Simulation summary

compound, space group, system, method, remark, defect formation energy [eV]
Mg2Sn3ZnO6, "Pm, No. 6", "Va_Mg^{0} defect (site 2 of 2), relative to the pure elements, supercell of 24 atoms", rev-vdW-DF2, -, 5.6
K8Na3Tl13, "R-3m, No. 166", "Na_Tl^{0} defect (next to 4 K, 2 Na and 6 Tl), relative to the pure elements, supercell of 24 atoms", r²SCAN+SOC, doubtful: it includes the strain energy of another functional's geometry, 0.7
ordered Mg0.5Cd0.5S, "R3m, No. 160", "Mg_i^{0} defect, relative to the pure elements, supercell of 32 atoms", HSE06, doubtful: it includes the strain energy of another functional's geometry, 2.0
Sc2Rh5GaB2, "P4/mbm, No. 127", "Ga_Rh^{0} defect (14-fold site), relative to the pure elements, supercell of 40 atoms", SevenNet-l3i5 (machine-learned potential), -, 1.3
Sc6As3SeS2, "C2/m, No. 12", "Sc_As^{0} defect (site 2 of 2), relative to the pure elements, supercell of 36 atoms", r²SCAN+SOC, doubtful: it includes the strain energy of another functional's geometry, 5.9
SrMg2AuGa, "I4mm, No. 107", "Va_Ga^{0} defect, relative to the pure elements, supercell of 25 atoms", SevenNet-0 (machine-learned potential), -, 0.9
Cs2TaBr6, "Fm-3m, No. 225", "Va_Cs^{0} defect, relative to the pure elements, supercell of 36 atoms", MACE-MPA-0 (machine-learned potential), -, 2.2
ordered HfSSe0.5Te0.5, "P1, No. 1", "Li_i^{0} defect, relative to the pure elements, supercell of 24 atoms", HSE06+D3(BJ), doubtful: it includes the strain energy of another functional's geometry, -1.7
Zr3V2C5, "C2/m, No. 12", "Va_Zr^{0} defect (site 2 of 2), relative to the pure elements, supercell of 30 atoms", GGA-PBEsol, -, 7.0
Ca2Cu7Al3, P2/m, "neutral Al-on-Cu antisite (site 1 of 5), 24-atom cell, from the pure elements", r²SCAN-L, doubtful: it includes the strain energy of another functional's geometry, -0.4
MgSc3Pd12, "P4/mmm, No. 123", "Va_Pd^{0} defect (site 4 of 5), relative to the pure elements, supercell of 32 atoms", GGA-PBEsol, -, 1.8
BaGa, "P63/mmc, No. 194", "Va_Ga^{0} defect, 24-atom supercell, Ba-rich conditions", PET-OMAD-S (machine-learned potential), -, 0.1
europium dicarbide (EuC2), "I4/mmm, No. 139", "Va_Eu^{0} defect, 24-atom supercell, C-rich conditions", HSE06, doubtful: it includes the strain energy of another functional's geometry, 5.4
Tl3OAt, P63/mmc, "neutral At vacancy, 30-atom cell, from the pure elements", GGA-PBEsol, -, 2.3
Y3Co2Al9, Immm, "neutral Al vacancy (10-fold site), 28-atom cell, from the pure elements", MACE-MPA-0 (machine-learned potential), -, 1.7
TlAsTe2, "R3m, No. 160", "Va_Te^{0} defect (site 2 of 2), relative to the pure elements, supercell of 28 atoms", r²SCAN+SOC, doubtful: it includes the strain energy of another functional's geometry, 1.6
Cr2FeGaN, "P4/mmm, No. 123", "Ga_Cr^{0} defect, relative to the pure elements, supercell of 30 atoms", r²SCAN, doubtful: the cell may not be fully relaxed, 1.4
ordered Hg0.25Zn0.75S0.625Se0.375, "R3m, No. 160", "Va_S^{0} defect (site 1 of 5), relative to the pure elements, supercell of 48 atoms", optPBE-vdW, doubtful: it includes the strain energy of another functional's geometry, 0.3
Y5Sc3, "P4mm, No. 99", "Sc_i^{0} defect, 32-atom supercell, Sc-rich conditions", AM05, doubtful: it includes the strain energy of another functional's geometry, 1.2
Mo3Ni, "Pm-3n, No. 223", "Va_Mo^{0} defect, 32-atom supercell, Mo-rich conditions", r²SCAN+SOC, -, 2.7
Pa3As4, "I-43d, No. 220", "As_i^{0} defect, 28-atom supercell, As-rich conditions", SevenNet-0 (machine-learned potential), -, 1.7
CaTl2O4, "Cmcm, No. 63", "Va_Tl^{0} defect, relative to the pure elements, supercell of 42 atoms", rVV10, doubtful: it includes the strain energy of another functional's geometry, 5.1
ordered Hf0.5Zr0.5V2, "F-43m, No. 216", "Hf_V^{0} defect, relative to the pure elements, supercell of 24 atoms", LDA, doubtful: it includes the strain energy of another functional's geometry, 0.2
BaZnS2O8, "P-3, No. 147", "Va_S^{0} defect, relative to the pure elements, supercell of 36 atoms", vdW-DF-C09, -, 12.4